DFT results

With r2SCAN+D4, we obtain for a (010)-oriented surface of CCsN (Amm2, No. 38) (14.4-Å-thick slab) an ionization potential (IP) of 6.00 eV.

With DFT (PBE), we obtain for GeSi₅W₃ (Fmm2, No. 42) (remark: doubtful) a density of states N(E) averaged over approximately E_F ± 0.2 eV of 0.093 states/eV per atom.

With HSE06 hybrid DFT, we obtain for ordered In₀.₅Al₀.₅N (I-42d, No. 122) a computed direct gap E_g,dir of 2.720 eV. In the lab, In0.5Al0.5N (alloy, wurtzite, P63mc) shows an optical gap of 2.56 eV (film, sputtered on sapphire, degenerate n-type 10^20-10^21 cm-3, Burstein-Moss shifted).

With r2SCAN meta-GGA, we obtain for a (11-20)-oriented surface of ordered In₀.₅Al₀.₅Sb (P3m1, No. 156) (8.9-Å-thick slab) a computed band gap of 1.29 eV.

With PET-MAD-S 1.6 (machine-learned potential), we obtain for In substituting for Zn in Li2ZnGe (F-43m) (1 in 8) a substitutional energy of 0.95 eV.

With r2SCAN+rVV10, we obtain for LaY4N5 (R-3m) a volume of 15.3 Å3/atom.

Calculations on AlIn₂P₂Sb (Imm2, No. 44) with MACE-MPA-0 (machine-learned potential) yield a ΔH_f of -0.23 eV per atom.

Calculations on the (11-20) surface of InAlS3 (R3c) (12.6 Å film) with DFT (PBEsol) yield an avg. NN distance r_NN of 2.386 Å, a vertical distance between the film's topmost and bottommost nuclei of 12.23 Å and a minimum distance between any two atoms of 2.238 Å.

With DFT (PBEsol), we obtain for a Zr-for-Nb substitution in niobium molybdenum nitride NbMo₃N₄ (P-6m2, No. 187) (substituted fraction x = 1/4) a lattice constant a of 2.866 Å, a lattice parameter c of 11.36 Å, an average nearest-neighbor distance at the 6-coordinate dopant site of 2.237 Å and a lattice volume change on a per-atom basis of 0.786 %.

With DFT (PBE), we obtain for the indium scandium oxide InScO₃ (C2/m, No. 12) a computed band gap of 3.00 eV.

With PW91, we obtain for ordered Sn₀.₅Si₀.₅O₂ (C222₁, No. 20) an average electron effective mass of 0.56 m0.

Calculations on a (110)-oriented surface of C11b MoSi₂ (4.6-Å-thick slab) with DFT-LDA yield a workfunction of 4.68 eV. Measurements on MoSi2 (I4/mmm) find a work function of 4.73 eV.

Calculations on a nanosheet of ordered W₀.₅Mo₀.₅Te₂ (Pm, No. 6) (1-layer-thick film) with LDA (VWN) (remark: doubtful: it includes the strain energy of another functional's geometry) yield a cleaving energy of 0.21 J m⁻².

Calculations on HfSSe (P-3m1, No. 164) with PBE+D3(BJ) yield a volume of 22.9 Å3/atom.

Calculations on a Ga-for-Mn substitution in FeH₄MnO₄ (P2/m, No. 10) (substituted fraction x = 1/4) with r2SCAN+rVV10 (remark: not the ground state) yield a net magnetic moment of the simulation cell (spin only) of 30.07 Bohr magnetons and a maximum site-projected spin moment of 4.262 Bohr magnetons.

With PBE+D3(BJ), we obtain for the titanium tin sulfide TiSn₄S₁₀ (C2/m, No. 12) a hole eff. mass (directional harmonic avg.) of 0.498 m0.